Computed values

AgAlSeSO8 (Cm)
functional: HLE17
mean electron mass: 0.80 m_e

Cu4Si2Te3Se3 (P1)
functional: r²SCAN
mean electron mass: 0.11 m_e

rubidium thallium indium chloride RbTlIn₂Cl₄ (P2/m)
functional: optB88-vdW
remark: doubtful
mean electron mass: 0.41 m_e

zinc-blende beryllium selenide
functional: r²SCAN
mean electron mass: 0.35 m_e

rubidium zirconium antimonide Rb₂ZrSb₂ (Ibam)
functional: r²SCAN
remark: doubtful
mean electron mass: 1.36 m_e

SnIn₂SiO₆ (P31m)
functional: r²SCAN
mean electron mass: 0.26 m_e

strontium metaniobate (SrNb₂O₆) (C2/m)
functional: r²SCAN
mean electron mass: 1.14 m_e

scandium indium aluminum nitride ScInAlN₃ (C2/c)
functional: HISS
mean electron mass: 0.61 m_e